formula	symmetry	case	functional	lattice thermal conductivity along the most conductive direction at 300 K (dispersion-corrected r2SCAN) [W/(m K)]	Tr(κ_L)/3 of the isotopically pure material at 300 K (BTE, r2SCAN functional) [W/(m K)]	4ph scattering rate Γ_4ph normalised by the total rate for heat-carrying modes at 300 K (BTE with r2SCAN force constants) [%]	thermal-conductivity-weighted median phonon mean free path at 300 K from r2SCAN BTE calculations [nm]	lattice contribution to the thermal conductivity along a at 300 K (Boltzmann transport, r2SCAN functional) [W/(m K)]	BTE-calculated b-direction phonon thermal conductivity κ_ph at 300 K in r2SCAN [W/(m K)]
Bi2O2ICl	P4/nmm	temperature: 300	r2SCAN+rVV10	3.7	2.70	12.0	14.7	3.74	3.74
ReTcSe2S2	P-1	temperature: 300	r2SCAN+rVV10	41.4	26.14	2.0	125.3	40.19	34.05